DFT results

When the reaction AlCpI2* → AlCpI* + I* on Al-terminated Ni2Al3(10-11) is calculated with RPBE//rev-vdW-DF2 (remark: this method puts whole depositions too far uphill; an adsorbate's ring lies on the surface, and has nearly left its metal), the reaction energy (each species adsorbed separately) is -0.41 eV.